Computed values

crystal  symmetry  system  method  remark  result
zinc-blende BP  -  substitutional gold on the boron site (Au_B), chemical potentials referenced to the elemental phases  HSE06  not checked against measurements  energy of defect formation with the Fermi level at the gap centre 5.24 eV; favoured charge state with the Fermi energy at the middle of the band gap 0.00 e; defect formation energy ΔH_D,q (q = +2, E_F = E_V) 4.69 eV; defect formation energy ΔH_D,q (q = +1, E_F = E_V) 4.70 eV; defect formation energy ΔH_D,q (q = 0, E_F = E_V) 5.24 eV; defect formation energy ΔH_D,q (q = -1, E_F = E_V) 6.39 eV
GaAl7N8  Cm  interstitial Au, an ordered alloy, with the pure elements as reservoirs  rev-vdW-DF2 with HSE06 band edges  a lower state may be missing; not checked against measurements  energy of defect formation with the Fermi level at the gap centre 8.26 eV; favoured charge state with the Fermi energy at the middle of the band gap 1 e
rhombohedral Bi2Te3  R-3m  interstitial copper (Cu_i), chemical potentials referenced to the elemental phases  HSE06  a lower state may be missing; not checked against measurements  energy of defect formation with the Fermi level at the gap centre 0.16 eV; defect formation energy ΔH_D,q (q = +1, E_F = E_V) -0.27 eV
As2Se3  C2/m  substitutional barium on the arsenic site (Ba_As), 4i Wyckoff site, 6 Se neighbours, mean distance 2.68 Å, chemical potentials set to the elemental phases  rev-vdW-DF2 with HSE06 band edges  not converged with the cell's size; not checked against measurements  energy of defect formation with the Fermi level at the gap centre -2.68 eV; favoured charge state with the Fermi energy at the middle of the band gap -1 e
hexagonal La2O3  P-3m1  substitutional beryllium on the lanthanum site (Be_La), chemical potentials referenced to the elemental phases  rev-vdW-DF2 with HSE06 band edges  not checked against measurements  energy of defect formation with the Fermi level at the gap centre 3.88 eV; favoured charge state with the Fermi energy at the middle of the band gap -1 e
ordered Sc0.125Al0.875N  Cm  substitutional calcium on the scandium site (Ca_Sc), ordered structure, atoms exchanged with the bulk elements  rev-vdW-DF2 with HSE06 band edges  not checked against measurements  energy of defect formation with the Fermi level at the gap centre 3.07 eV; favoured charge state with the Fermi energy at the middle of the band gap -1 e
B1 PbSe  -  substitutional gold on the lead site (Au_Pb), chemical potentials referenced to the elemental phases  r2SCAN+rVV10 with HSE06 band edges  not checked against measurements  energy of defect formation with the Fermi level at the gap centre 1.80 eV; favoured charge state with the Fermi energy at the middle of the band gap -1 e
ordered Hf0.5Zr0.5O2  Cmmm  interstitial gold (Au_i), chemical potentials referenced to the elemental phases  rev-vdW-DF2 with HSE06 band edges  a lower state may be missing; not checked against measurements  energy of defect formation with the Fermi level at the gap centre 4.57 eV; favoured charge state with the Fermi energy at the middle of the band gap 1 e
ordered Mg0.125Zn0.875Se  F-43m  interstitial aluminum (Al_i), ordered structure, atoms exchanged with the bulk elements  rev-vdW-DF2 with HSE06 band edges  a lower state may be missing; the guest may have taken a host atom's site; an unsure finite-size correction; not checked against measurements  energy of defect formation with the Fermi level at the gap centre 1.53 eV; favoured charge state with the Fermi energy at the middle of the band gap 3 e
ordered Ga0.875Al0.125As  F-43m  interstitial chlorine (Cl_i), ordered structure, atoms exchanged with the bulk elements  rev-vdW-DF2 with HSE06 band edges  a lower state may be missing; not checked against measurements  energy of defect formation with the Fermi level at the gap centre 1.41 eV; favoured charge state with the Fermi energy at the middle of the band gap 1 e
LiNbO3-type LiTaO3  -  interstitial carbon (C_i), chemical potentials referenced to the elemental phases  HSE06  a lower state may be missing; not checked against measurements  energy of defect formation with the Fermi level at the gap centre 0.33 eV
InAlP2  P-4m2  Na on Al's site, with the pure elements as reservoirs  HSE06  not checked against measurements  energy of defect formation with the Fermi level at the gap centre 2.57 eV; favoured charge state with the Fermi energy at the middle of the band gap -2 e; defect formation energy ΔH_D,q (q = +4, E_F = E_V) 3.48 eV; defect formation energy ΔH_D,q (q = +2, E_F = E_V) 3.56 eV; defect formation energy ΔH_D,q (q = 0, E_F = E_V) 3.88 eV; defect formation energy ΔH_D,q (q = -1, E_F = E_V) 4.17 eV
zircon-type ZrSiO4  -  substitutional boron on the oxygen site (B_O), chemical potentials referenced to the elemental phases  rev-vdW-DF2 with HSE06 band edges  not checked against measurements  energy of defect formation with the Fermi level at the gap centre 7.26 eV; favoured charge state with the Fermi energy at the middle of the band gap 3 e
ordered Ga0.25Al0.75P  P-43m  interstitial oxygen (O_i), ordered structure, atoms exchanged with the bulk elements  HSE06  a lower state may be missing; not checked against measurements  energy of defect formation with the Fermi level at the gap centre -1.63 eV; favoured charge state with the Fermi energy at the middle of the band gap 0.00 e; defect formation energy ΔH_D,q (q = 0, E_F = E_V) -1.63 eV; defect formation energy ΔH_D,q (q = -2, E_F = E_V) 1.72 eV
ordered GeSe0.25S0.75  P-1  substitutional nitrogen on the selenium site (N_Se), ordered structure, atoms exchanged with the bulk elements  r2SCAN+rVV10 with HSE06 band edges  not checked against measurements  energy of defect formation with the Fermi level at the gap centre 1.20 eV; favoured charge state with the Fermi energy at the middle of the band gap -1 e
antimonselite (Sb2Se3)  -  interstitial fluorine (F_i), chemical potentials referenced to the elemental phases  r2SCAN+rVV10 with HSE06 band edges  a lower state may be missing; not checked against measurements  energy of defect formation with the Fermi level at the gap centre -2.69 eV; favoured charge state with the Fermi energy at the middle of the band gap -1 e
ordered AlSb0.75As0.25  P-43m  substitutional bismuth on the arsenic site (Bi_As), ordered structure, atoms exchanged with the bulk elements  r2SCAN+rVV10 with HSE06 band edges  not checked against measurements  energy of defect formation with the Fermi level at the gap centre 1.09 eV; favoured charge state with the Fermi energy at the middle of the band gap 0.00 e
MgAl2O4 spinel  Fd-3m  substitutional beryllium on the magnesium site (Be_Mg), chemical potentials referenced to the elemental phases  HSE06  not checked against measurements  energy of defect formation with the Fermi level at the gap centre 0.70 eV; favoured charge state with the Fermi energy at the middle of the band gap 0.00 e; defect formation energy ΔH_D,q (q = +2, E_F = E_V) 0.04 eV; defect formation energy ΔH_D,q (q = +1, E_F = E_V) 0.33 eV; defect formation energy ΔH_D,q (q = 0, E_F = E_V) 0.70 eV
rhombohedral BaTiO3  R3m  substitutional iron on the titanium site (Fe_Ti), chemical potentials referenced to the elemental phases  r2SCAN with HSE06 band edges  not checked against measurements  energy of defect formation with the Fermi level at the gap centre 5.91 eV; favoured charge state with the Fermi energy at the middle of the band gap -1 e
Zn4SeS3  P-43m  C on Se's site, an ordered alloy, with the pure elements as reservoirs  rev-vdW-DF2 with HSE06 band edges  not checked against measurements  energy of defect formation with the Fermi level at the gap centre 4.98 eV; favoured charge state with the Fermi energy at the middle of the band gap -1 e
Mg3CdTe4  P-43m  Ni on Cd's site, an ordered alloy, with the pure elements as reservoirs  r2SCAN+rVV10 with HSE06 band edges  not checked against measurements  energy of defect formation with the Fermi level at the gap centre 1.61 eV; favoured charge state with the Fermi energy at the middle of the band gap 0.00 e
zinc-blende ZnS  -  interstitial boron (B_i), chemical potentials referenced to the elemental phases  HSE06  a lower state may be missing; not checked against measurements  energy of defect formation with the Fermi level at the gap centre 4.31 eV; favoured charge state with the Fermi energy at the middle of the band gap 1 e; defect formation energy ΔH_D,q (q = +3, E_F = E_V) -0.17 eV; defect formation energy ΔH_D,q (q = +1, E_F = E_V) 2.62 eV; defect formation energy ΔH_D,q (q = 0, E_F = E_V) 4.84 eV; defect formation energy ΔH_D,q (q = -1, E_F = E_V) 7.68 eV
InSb-I  -  substitutional rhodium on the indium site (Rh_In), chemical potentials referenced to the elemental phases  rev-vdW-DF2 with HSE06 band edges  an unsure finite-size correction; not checked against measurements  energy of defect formation with the Fermi level at the gap centre 1.03 eV; favoured charge state with the Fermi energy at the middle of the band gap 0.00 e
YAG (Y3Al5O12)  Ia-3d  Pd on Y's site, with the pure elements as reservoirs  HSE06  a hybrid suits this metal reservoir poorly; not checked against measurements  energy of defect formation with the Fermi level at the gap centre 9.75 eV; favoured charge state with the Fermi energy at the middle of the band gap -1 e; defect formation energy ΔH_D,q (q = +2, E_F = E_V) 8.85 eV; defect formation energy ΔH_D,q (q = +1, E_F = E_V) 9.27 eV; defect formation energy ΔH_D,q (q = 0, E_F = E_V) 10.56 eV; defect formation energy ΔH_D,q (q = -1, E_F = E_V) 12.89 eV